First-principles data

With ωB97M-V//ωB97X-D3(BJ), we obtain for gaseous LuOCl (name: chlorooxolutetium) a weight of Lu-centered 6s orbitals in the relaxed anion's excess-electron orbital of 64 %, a weight of Lu-centered 5d orbitals in the relaxed anion's excess-electron orbital of 7 %, a portion of the geometry-optimised anion's extra-electron orbital falling outside the shells occupied in the free atoms of 23 % and an RMS radius of the excess-electron orbital in the relaxed anion of 2.4 Å.